Simulation summary

1. Ga(010)/rock salt-structured TiN(001) stack: r2SCAN+rVV10 ideal work of separation (W_sep) 1.20 J/m^2, work of adhesion (capped at twice the metal surface energy) 1.20 J/m^2, contact angle 95 deg, separation between the metal and substrate slabs 2.66 Å
2. a-Er₀.₆Al₀.₄O₁.₀₉N₀.₂₇ on GaN: dielectric-dependent PBE0 (remark: a learned potential made the glass; 4f levels left out) calculated insulator band gap 4.607 eV
3. P6/mmm YSi2(10-10) on P-4m2 InGaP2(001) [zincblende (100)]: r2SCAN+rVV10 closest atomic contact across the interface 2.33 Å, interface dipole potential 0.59 eV
4. crystalline W₃Cr/a-Al₂O₃ gate stack, with 4.5 O/nm² at the interface: r2SCAN with HSE06 band edges (remark: a learned potential made the glass; doubtful) hole barrier height 4.002 eV
5. Be3Ir on amorphous HfO2: r²SCAN (remark: a learned potential made the glass; this method failed a lab check: effective work function on HfO₂) EWF 3.625 eV
6. orthorhombic Cu₂SnTe₃(101) on trigonal Ho₂O₂Se(0001): r2SCAN+rVV10 (remark: this method failed a lab check: work of separation) separation work 0.47 J/m^2
7. Zn₃Ni/a-HfO₂ gate stack: r²SCAN (remark: a learned potential made the glass; this method failed a lab check: effective work function on HfO₂) EWF 3.944 eV
8. orthorhombic BaB₂Se₆(001)/monoclinic Cu₂GeSe₃(010): r2SCAN+rVV10 with HSE06 band edges VBO (BaB₂Se₆ relative to Cu₂GeSe₃) -0.61 eV, CBO (BaB₂Se₆ relative to Cu₂GeSe₃) 1.50 eV